A (110)-oriented surface of cubic BaSrMgWO6 (F-43m) was studied in DFT (r2SCAN), where its E_vac − E_VBM equals 5.8 eV.
Within DFT (r2SCAN), a (101)-oriented surface of tetragonal BaSe3 (barium triselenide) (P-421m) is found to have an E_vac − E_VBM of 4.8 eV.
The (100) surface of CaCdSe2 (P-4m2) was studied in r2SCAN+rVV10, where its E_vac − E_VBM equals 5.9 eV.
Within r2SCAN+rVV10, the (10-14) surface of LiBiS2 (R-3m) is found to have an E_vac − E_VBM of 5.0 eV.
Within DFT (r2SCAN), the (100) surface of diamond-cubic Ge (Fd-3m) is found to have an E_vac − E_VBM of 4.8 eV. In the lab, Ge (Fd-3m) shows an ionisation energy of 4.8 eV (vacuum-cleaved surface).
Within DFT (r2SCAN), the (11-20) surface of CdGaSbS (R3m) is found to have an E_vac − E_VBM of 5.1 eV.
Within r2SCAN+rVV10, a (011)-oriented surface of monoclinic NaSbBr4 (P2/c) is found to have an E_vac − E_VBM of 6.5 eV.
Within DFT (r2SCAN), a (310)-oriented surface of orthorhombic Sr2ZnO3 (Cmc21) is found to have an E_vac − E_VBM of 4.0 eV.